First-principles data

## Co6Nb5Ta2 (space group R-3m), isolated Na solute atom
r2SCAN meta-GGA results
solution energy of Na: 2.53 eV
heat of solution of sodium at its solubility limit: 2.53 eV
change in supercell volume due to one Na atom: 0.0 Å3